DFT results

HSE06 run on AsBa2 [I4/mmm, #139], (100) facet, 9.8 Å film finished: near-Fermi-level density of states (DOS, window half-width ≈ 0.2 eV) = 0.563 states/eV per atom